Computed values

ωB97X-D3(BJ) predicts that the transition state of the gas-phase protolysis MoOCl4 + (CH3)3CNH2 → MoO((CH3)3CNH)Cl3 + HCl (singlet pathway) has a Mo-Cl distance (breaking bond) of 3.01 Å, a Mo-Cl Mayer bond order (breaking bond) of 0.36, a H-N distance (breaking bond) of 1.47 Å, a H-N Mayer bond order (breaking bond) of 0.20, a Mo-N distance (forming bond) of 2.04 Å and a Mo-N Mayer bond order (forming bond) of 0.84. r²SCAN ΔSCF on r²SCAN+rVV10 geometries predicts that a surface Si atom (bonded to 3 N, and to N of the adsorbate; 1.4 Å below the adsorbate-free surface's top heavy atom) beside intact adsorbed Sn(NMe2)4 on amorphous Si3N4 (NH2: 4.3 nm⁻², NH: 4.3 nm⁻²) (adsorbed at an areal density of 0.86/nm²) (remark: its lab check passed, but had no case like this; one small patch, and a learned potential made the glass; the surface is metastable, as it has a lower form; partly dissociated, with a bond stretched by over 18%; a bond of the surface opens) has a core-level Si 2p3/2 binding energy (from the vacuum level of the adsorbate-free surface, calibrated to one measured line) of 106.11 eV, a core-level Si 2p3/2 binding-energy shift (relative to the substrate's own line) of 0.88 eV, an initial-state part of the Si 2p3/2 shift (relative to the substrate's own line) of 0.84 eV and a final-state (screening) part of the Si 2p3/2 shift (relative to the substrate's own line) of 0.04 eV. r²SCAN+rVV10 predicts that one H2 molecule in amorphous SiBCN containing 8 atomic percent hydrogen (modeled as Si28B24N54C8H10) (at the saddle point, passing through a ring of 4 Si, 5 B and 9 N at one cell's bottleneck, centered 1.78 Å from the nearest atom of the glass before gas insertion, closest approach H to H 1.84 Å) (remark: the glass is a bond-switching model; for the intact gas, which may also react with the glass) has a harmonic wavenumber of the guest with the glass held still (highest mode) of 4360 cm-1, a harmonic wavenumber of the guest with the glass held still (2nd highest mode) of 560 cm-1, a harmonic wavenumber of the guest with the glass held still (3rd highest mode) of 460 cm-1, a harmonic wavenumber of the guest with the glass held still (4th highest mode) of 330 cm-1 and a harmonic wavenumber of the guest with the glass held still (5th highest mode) of 170 cm-1. DD-RSH-CAM predicts that W replacing Al in aluminum nitride has an emission width at 300 K (electron capture at charge +2) of 0.69 eV. r2SCAN gives a C dangling bond (backed by three Si, a C adatom on the hollow site) near the interface of SiO2 on the polar faces of 4H-SiC (model 4) (0.5 Å into the amorphous SiO2 from interface 1, the Si face, (0001), of 4H-SiC against SiO2, total charge 0, reaction: C• + H2 → C-H + H) (remark: one path at one site in one model; the released atom ends up bonded, not free; only H's modes are counted; the same calculation in HSE06 missed its lab check) a zero-point correction to the forward barrier (with hydrogen) of -0.077 eV, a zero-point correction to the forward barrier (with deuterium) of -0.054 eV, a zero-point correction to the reverse barrier (with hydrogen) of -0.244 eV, a zero-point correction to the reverse barrier (with deuterium) of -0.172 eV, a zero-point correction to the reaction energy (with hydrogen) of 0.167 eV and a zero-point correction to the reaction energy (with deuterium) of 0.118 eV. PBEsol gives Ge in an interstitial position in ordered Hf0.5Zr0.5O2 [Pc, no. 7] (ordered phase of the alloy, lowest-energy point on the hopping path) (remark: a rival form or path lies close; not checked against measurements) a lowest principal value of the elastic dipole (positive if it expands the crystal) (charge 0) of 8.7 eV, a middle principal value of the elastic dipole (positive if it expands the crystal) (charge 0) of 19.9 eV and a highest principal value of the elastic dipole (positive if it expands the crystal) (charge 0) of 31.2 eV. r²SCAN+rVV10//rev-vdW-DF2 predicts that a layer of surface-bound NH on (131)-oriented C54-TiSi2 with silicon–titanium termination (unit cell with a < b < c) (in-plane cell area 1.11 nm²) (remark: not checked against measurements; the surface itself rearranges) has a mean formation energy per adsorbate (10.9 per nm², against NH3(g) and H2(g)) of -0.69 eV, a mean formation energy per adsorbate (12.7 per nm², against NH3(g) and H2(g)) of -0.62 eV, a mean formation energy per adsorbate (14.5 per nm², against NH3(g) and H2(g)) of -0.53 eV and a mean formation energy per adsorbate (16.3 per nm², against NH3(g) and H2(g)) of -0.46 eV. PBEsol with a finer k-mesh on r²SCAN+rVV10 geometries predicts that a shorted capacitor of polar (Pca21) Hf0.5Zr0.5O2 (111) between Rh(111) electrodes (6 cation planes thick, ordered alloy, fcc Rh strained to fit the film, abrupt single-domain model, polarization counted from cubic fluorite, polarized from bottom to top, with one O vacancy just under cation plane 3 from the bottom (by its place in the cubic fluorite), on a site that is fourfold in the bulk, one per 45 Å², neutral cell) (remark: not checked against measurements) has a vacancy formation energy (relative to O2 at 0 K, uncorrected) of 5.98 eV.